DFT results

We ran DFT (LDA) on PdGa (P213) and found that its density is 10.36 g/cm³, its energy above competing phases is -90 meV/atom and its states at Fermi level is 0.26 per eV per atom.
When monoclinic Hg₂WO₄ (C2/c) is calculated with DFT (r2SCAN), the density is 9.39 g/cm³, the energy above competing phases is -29 meV/atom and the cohesive energy is 4.39 eV/atom.
We ran OFR2 on L12 MnNi3 (Pm-3m) and found that its density is 8.80 g/cm³ and its states at Fermi level is 0.70 per eV per atom.
We ran DFT (r2SCAN) on Y7ScO12 (C2/c) and found that its density is 4.91 g/cm³, its energy above competing phases is 14 meV/atom and its cohesive energy is 7.21 eV/atom.
We ran DFT (r2SCAN) on hexagonal ZrMn₆GaGe₅ (P6̄m2) and found that its density is 7.68 g/cm³, its energy above competing phases is 27 meV/atom, its cohesive energy is 3.91 eV/atom and its states at Fermi level is 0.23 per eV per atom.
We ran DFT (r2SCAN) on orthorhombic MgCoNi (Imma) and found that its density is 5.98 g/cm³, its energy above competing phases is 28 meV/atom, its cohesive energy is 3.75 eV/atom and its states at Fermi level is 0.52 per eV per atom.
When tetragonal Ca₂TiPt₇As₂P (I4̄m2) is calculated with DFT (r2SCAN), the density is 12.18 g/cm³, the energy above competing phases is 4 meV/atom, the cohesive energy is 5.41 eV/atom and the states at Fermi level is 0.35 per eV per atom.
When hexagonal Ni₂HfSi (P6₃/mmc) is calculated with DFT (r2SCAN), the density is 9.99 g/cm³, the energy above competing phases is 44 meV/atom, the cohesive energy is 5.85 eV/atom and the states at Fermi level is 0.66 per eV per atom.
When tetragonal MgHgTe₂ (P4̄m2) is calculated with r2SCAN+rVV10, the density is 5.86 g/cm³, the energy above competing phases is 15 meV/atom and the cohesive energy is 2.47 eV/atom.
We ran DFT (r2SCAN) on monoclinic Sc₂InSe₄ (C2/m) and found that its density is 4.81 g/cm³, its energy above competing phases is 71 meV/atom and its cohesive energy is 4.47 eV/atom.
We ran r2SCAN+rVV10 on trigonal CsRb₂Sb₂Cl₉ (P3̄m1) and found that its density is 3.30 g/cm³, its energy above competing phases is 7 meV/atom and its cohesive energy is 3.09 eV/atom.
When monoclinic Tl₃BSe₃ (P2₁/m) (non-spin-polarized) is calculated with r2SCAN+rVV10, the density is 7.49 g/cm³ and the cohesive energy is 3.43 eV/atom.
We ran DFT (r2SCAN) on orthorhombic WMn₂B₄ (Immm) and found that its density is 9.37 g/cm³, its energy above competing phases is 37 meV/atom, its cohesive energy is 5.99 eV/atom and its states at Fermi level is 0.30 per eV per atom.
We ran r2SCAN+rVV10 on trigonal RbLiPbF₆ (P3̄1c) and found that its density is 4.45 g/cm³, its energy above competing phases is 44 meV/atom and its cohesive energy is 3.84 eV/atom.
We ran DFT (r2SCAN) on rhombohedral Pd₄Al₃Ge (R3) and found that its density is 8.25 g/cm³, its energy above competing phases is 24 meV/atom, its cohesive energy is 4.66 eV/atom and its states at Fermi level is 0.20 per eV per atom.
We ran r2SCAN+rVV10 on tetragonal BaLa₅Se₈ (I4̄) and found that its density is 6.34 g/cm³, its energy above competing phases is 7 meV/atom, its cohesive energy is 5.56 eV/atom and its states at Fermi level is 0.65 per eV per atom.